Computed values

* AlPO4 [P-43m]: r2SCAN meta-GGA net magnetic moment μ 0.00 μB/atom
* Pd2Au2MoTe5 [P4/mmm]: r²SCAN+rVV10 net magnetic moment μ 0.21 μB/atom
* AgGaNb2S5 [#157]: r²SCAN+rVV10 net magnetic moment μ 0.00 μB/atom
* BCT-ZnO: r²SCAN+rVV10 net magnetic moment μ 0.00 μB/atom; vs measured: ZnO (P63mc): saturation moment per atom = 0.0045 μB (298 K, defect-induced magnetism, 480 nm thick film, maximum versus thickness; bulk is diamagnetic, SQUID magnetometry)
* NiCuCd2Zn2 [#99]: r²SCAN+rVV10 net magnetic moment μ 0.00 μB/atom
* Na4LiV2MnH12 [P4/mmm]: r²SCAN+rVV10 (remark: the magnetic order is undecided) net magnetic moment μ 0.00 μB/atom
* CuOs3O8 [#65]: r²SCAN+U (remark: the magnetic order is undecided) net magnetic moment μ 0.09 μB/atom
* CaFe4As12 [#204]: r2SCAN meta-GGA net magnetic moment μ 0.11 μB/atom
* SrCuMn2O5 [#1]: r²SCAN+U (remark: the magnetic order is undecided) net magnetic moment μ 0.01 μB/atom
* Hf2V [#164]: r²SCAN+D4 net magnetic moment μ 0.76 μB/atom
* YSi5 [#115]: r2SCAN meta-GGA net magnetic moment μ 0.00 μB/atom
* Ta2Mn3Fe [#123]: r2SCAN meta-GGA net magnetic moment μ 0.00 μB/atom
* Au4MoTe4 [#143]: r²SCAN+rVV10 net magnetic moment μ 0.00 μB/atom
* BF3 [#14]: r2SCAN meta-GGA net magnetic moment μ 0.00 μB/atom
* Co2Zr2TaN5 [P-3m1]: r2SCAN meta-GGA (remark: the magnetic order is undecided) net magnetic moment μ 0.40 μB/atom
* Pd5Ag2Si3 [Pnma]: r2SCAN meta-GGA net magnetic moment μ 0.00 μB/atom
* GeSi2N4 [#122]: r2SCAN meta-GGA net magnetic moment μ 0.00 μB/atom
* Bi4O5S [#37]: r²SCAN+rVV10 net magnetic moment μ 0.00 μB/atom
* Ni2GeTe5 [#156]: r²SCAN+rVV10 net magnetic moment μ 0.00 μB/atom
* Ti15Mn8Co8Ga [#160]: r2SCAN meta-GGA net magnetic moment μ 0.00 μB/atom
* low-temperature Li3AsO4: r2SCAN meta-GGA net magnetic moment μ 0.00 μB/atom
* FeTa3O6F6 [P-1]: r²SCAN+U+rVV10 net magnetic moment μ 0.00 μB/atom
* MnWSiS6 [#11]: r²SCAN+rVV10 net magnetic moment μ 0.00 μB/atom
* La2AlWN5 [#129]: r2SCAN meta-GGA net magnetic moment μ 0.00 μB/atom
* Y2TaPdS6 [#62]: r²SCAN+rVV10 net magnetic moment μ 0.00 μB/atom
* ScIn3S6 [#6]: r²SCAN+rVV10 net magnetic moment μ 0.00 μB/atom
* CsPaSe3 [#194]: HSEsol net magnetic moment μ 0.00 μB/atom
* V6NiSn [Pm-3]: r2SCAN meta-GGA net magnetic moment μ 0.48 μB/atom
* ThFe4Ni8 [#139]: r2SCAN meta-GGA net magnetic moment μ 1.17 μB/atom
* CuSnO3 [#2]: r²SCAN+rVV10 net magnetic moment μ 0.00 μB/atom
* Zn3GaN3 [Pmn21]: r2SCAN meta-GGA net magnetic moment μ 0.00 μB/atom
* Sc3InSe4 [#10]: r²SCAN+rVV10 net magnetic moment μ 0.00 μB/atom